DFT results

We ran r2SCAN meta-GGA on Re2BC in No. 187 and found that its modulus of rigidity is 273 GPa and its Young's modulus is 669 GPa. When V3Si5As in No. 5 is calculated with r2SCAN+rVV10, the magnetization M is 0.00 μB/atom. When CoNi8Cu6 in P-3m1 is calculated with r2SCAN meta-GGA, the E_form is 0.01 eV/atom. When a (11-26)-oriented surface of Y3Si2 in No. 148 is calculated with r2SCAN meta-GGA, the surface formation energy is 1.20 J/m2. When Cu2BaO4 in No. 128 is calculated with a learned potential, on slabs that it relaxed and DFT didn't, the ⟨γ⟩_Wulff (MLIP-relaxed slabs, not DFT-relaxed) is 0.67 J/m2, the area fraction of the dominant facet family in the Wulff shape (MLIP-relaxed slabs, no DFT relaxation) is 81 %, the flatness of the Wulff construction from slabs optimized with a machine-learned interatomic potential and not with DFT is 1, the elongation of the equilibrium crystal shape from slabs relaxed with a machine-learned potential rather than DFT is 2.69 and the ECS sphericity from MLFF-relaxed slabs without DFT relaxation is 0.77. When BeCd3Te4 in No. 160 is calculated with r2SCAN+rVV10, the calculated band gap is 1.47 eV. We ran r2SCAN meta-GGA on a (0001)-oriented surface of Zn2Ru4Si3 in No. 166 (remark: on (0001), nearest to Ru and Zn) and found that its r2SCAN activation energy for H2 dissociation from the gas phase is 0.09 eV and its r2SCAN TS energy for H2 dissociation relative to the gas-phase molecule and clean surface is 0.09 eV. We ran r2SCAN meta-GGA on AlRuLi2 in No. 216 and found that its E_form is -0.15 eV/atom. We ran r2SCAN+rVV10 on BiCa4I5 in No. 12 and found that its crystal density is 4.35 g/cc, its energy above the lowest-energy combination of other phases is 6 meV atom⁻¹ and its cohesive energy is 3.53 eV/atom. We ran BEEF-vdW against the same mixture relaxed again on Ga2IrHf6 in No. 189 (compare: mixture) and found that its BEEF-vdW energy relative to the mixture of competing phases is 23 meV atom⁻¹. We ran r2SCAN meta-GGA on paramelaconite (Cu4O3) and found that its crystal density is 6.06 g/cc, its energy above the lowest-energy combination of other phases is 13 meV atom⁻¹ and its cohesive energy is 4.09 eV/atom. Experimentally, Cu4O3 (I41/amd) has a density of 6.04 g/cm³ (paramelaconite, tetragonal). When a (112)-oriented surface of Al2TiGe in No. 139 is calculated with r2SCAN meta-GGA, the surface formation energy is 0.90 J/m2. When InAsSe3 in R-3 is calculated with r2SCAN+rVV10, with faces that a learned potential relaxed and DFT didn't, the E_f (5 nm NP, from slabs relaxed by MLIP, not DFT) is -0.259 eV/atom. When a (100)-oriented surface of AlCuCa in No. 74 is calculated with r2SCAN meta-GGA, the WF is 3.39 eV. When Y11MnW12O48 in P2/m is calculated with r2SCAN+U, the calculated band gap is 0.35 eV. When a (110)-oriented surface of λ-Ta2O5 is calculated with r2SCAN meta-GGA, the surface formation energy is 0.79 J/m2.